GGA-PBEsol gives ordered Hf0.5Ti0.5WO4 in Pm (uniaxially strained by -3% along [010], zero transverse strain) a mean nearest-neighbor separation of 1.955 Å, a smallest first-neighbour distance of tungsten of 1.933 Å and a longest W bond length in the first coordination shell of 2.058 Å. GGA-PBEsol gives a 2D sheet of CrPCl (+1% in-plane uniaxial strain perpendicular to the shortest lattice vector) a mean nearest-neighbor separation of 2.335 Å, a thickness excluding van der Waals radii of 2.563 Å, a smallest first-neighbour distance of phosphorus of 2.245 Å, a longest P bond length in the first coordination shell of 2.246 Å and a transverse in-plane strain ε_trans of -0.238 %. GGA-PBE predicts that Ca2CrReO6 in Fm-3m (at the lattice parameters of Sr2CrReO6) (remark: doubtful) has a mean nearest-neighbor separation of 2.126 Å and an average of the 12 shortest interatomic distances from the Ca site of 2.777 Å. GGA-PBE predicts that In2Ga3AlSb6 in Cm (shear strain of +2.4% between the [010] and [100] directions) has a mean nearest-neighbor separation of 2.717 Å, a smallest first-neighbour distance of indium of 2.808 Å and a longest In bond length in the first coordination shell of 2.846 Å. GGA-PBEsol predicts that a 2D sheet of bismuth telluride (+3% uniaxial strain along the shortest lattice vector) has a mean nearest-neighbor separation of 3.078 Å, a thickness excluding van der Waals radii of 7.416 Å, a smallest first-neighbour distance of tellurium of 3.039 Å, a longest Te bond length in the first coordination shell of 3.240 Å and a transverse in-plane strain ε_trans of -0.805 %. GGA-PBEsol predicts that Mo2IrCo in P3m1 (biaxially strained by +1% in the (0001) plane, cell otherwise fixed) has a mean nearest-neighbor separation of 2.598 Å, a smallest first-neighbour distance of iridium of 2.619 Å and a longest Ir bond length in the first coordination shell of 2.737 Å. GGA-PBEsol predicts that ordered InGa0.5Al0.5O3 in Cm (shear strain of +2.25% between the [001] and [010] directions) has a mean nearest-neighbor separation of 1.916 Å, a smallest first-neighbour distance of gallium of 1.927 Å and a longest Ga bond length in the first coordination shell of 2.135 Å. PBE+D3(BJ) gives ordered Hf0.5Ti0.5Br4 in P2 (at the lattice parameters of HfTiCl8) a mean nearest-neighbor separation of 2.458 Å and a mean first-shell distance ⟨R⟩ for the Br site of 2.553 Å. GGA-PBEsol gives half-Heusler IrMnSb in F-43m (+2.25% biaxial strain in the (111) plane, other dimensions held) a mean nearest-neighbor separation of 2.628 Å, a smallest first-neighbour distance of manganese of 2.622 Å and a longest Mn bond length in the first coordination shell of 2.660 Å. GGA-PBE predicts that a 2D sheet of ordered InSe0.5S0.5 (ε_xx = +4.8%, other strain components zero, x ∥ shortest lattice vector) has a mean nearest-neighbor separation of 2.603 Å, a thickness excluding van der Waals radii of 5.405 Å, a smallest first-neighbour distance of selenium of 2.670 Å and a longest Se bond length in the first coordination shell of 2.698 Å. GGA-PBEsol predicts that CoNiSi4 in R-3m (uniaxially strained by +1% along [1-100], zero transverse strain) has a mean nearest-neighbor separation of 2.285 Å, a smallest first-neighbour distance of nickel of 2.306 Å and a longest Ni bond length in the first coordination shell of 2.396 Å. GGA-PBE gives MnFe4Pt2Pd3 in Pm (at the lattice parameters of MnFe4Pt2Ni3) a mean nearest-neighbor separation of 2.576 Å and an average of the 12 shortest interatomic distances from the Pd site of 2.614 Å. r²SCAN gives lead magnesium tungstate in Fm-3m (at the lattice parameters of Ba2MgWO6) a mean nearest-neighbor separation of 2.144 Å and an average of the 12 shortest interatomic distances from the Pb site of 2.870 Å. r²SCAN gives GeZrO4 in Pmn21 (at the lattice parameters of HfZrO4) a mean nearest-neighbor separation of 1.994 Å and an average of the 6 shortest interatomic distances from the Ge site of 2.016 Å. GGA-PBEsol gives a 2D sheet of TaMoSe4 (strained +2.4% along both in-plane axes) a mean nearest-neighbor separation of 2.556 Å, a thickness excluding van der Waals radii of 3.288 Å, a smallest first-neighbour distance of tantalum of 2.578 Å and a longest Ta bond length in the first coordination shell of 2.592 Å. rev-vdW-DF2 predicts that ZrGeSn2S4Se4 in P3m1 (at the lattice parameters of HfZrSn2S4Se4) has a mean nearest-neighbor separation of 2.638 Å and an average of the 6 shortest interatomic distances from the Ge site of 2.537 Å. r²SCAN gives Hf2TiNiSi4 in Pm (shear strain of +1.8% between the [100] and [010] directions) a mean nearest-neighbor separation of 2.425 Å, a smallest first-neighbour distance of nickel of 2.233 Å and a longest Ni bond length in the first coordination shell of 2.283 Å. GGA-PBE predicts that Pt3NiSi4 in Pm (biaxially strained by +3% in the (001) plane, cell otherwise fixed) has a mean nearest-neighbor separation of 2.414 Å, a smallest first-neighbour distance of nickel of 2.394 Å and a longest Ni bond length in the first coordination shell of 2.930 Å. GGA-PBEsol predicts that Ca2AuAs in Fm-3m (+3% biaxial strain in the (110) plane, other dimensions held) has a mean nearest-neighbor separation of 3.126 Å, a smallest first-neighbour distance of gold of 3.131 Å and a longest Au bond length in the first coordination shell of 3.185 Å. PBE+D3(BJ) gives tantala in P21/m (at the lattice parameters of V2O5) a mean nearest-neighbor separation of 1.834 Å and a mean first-shell distance ⟨R⟩ for the Ta site of 1.851 Å. rev-vdW-DF2 gives PbSiCSn in R3m (at the lattice parameters of GeSiCSn) a mean nearest-neighbor separation of 2.185 Å and a mean first-shell distance ⟨R⟩ for the Pb site of 2.732 Å. r²SCAN gives CsCl-type LaHg in Pm-3m (biaxially strained by +3% in the (001) plane, cell otherwise fixed) a mean nearest-neighbor separation of 3.447 Å, a smallest first-neighbour distance of lanthanum of 3.447 Å and a longest La bond length in the first coordination shell of 3.447 Å. r²SCAN predicts that a 2D sheet of hafnium trisulfide (strained +0.8% along both in-plane axes) has a mean nearest-neighbor separation of 2.326 Å, a thickness excluding van der Waals radii of 5.821 Å, a smallest first-neighbour distance of hafnium of 2.582 Å and a longest Hf bond length in the first coordination shell of 2.738 Å. GGA-PBE predicts that platinum dialuminide in I4/mmm (at the lattice parameters of CoAl2) has a mean nearest-neighbor separation of 2.546 Å and an average of the 8 shortest interatomic distances from the Pt site of 2.546 Å.